Formula; System; Method; Remark; Nuclear quadrupole coupling constant C_Q of ¹⁷O [MHz]
a-InGaZnO₄ (low density, 5.53 g/cc); "O atom (bonded to 3 Ga; 2.71 Å from the defect) at an O vacancy holding one H (charge -1; as H on metal; the missing O was bonded to 1 In, 1 Ga and 1 Zn; nearest metals Ga at 1.8 Å, Zn at 1.9 Å, In at 2.6 Å, Ga at 2.8 Å and Ga at 3.4 Å)"; HSE06 on r²SCAN geometries; "such values missed their lab check; a learned potential made the glass; metals trap two of the electrons, and in HSE06 such forms are almost never as stable as charge +1"; 5.21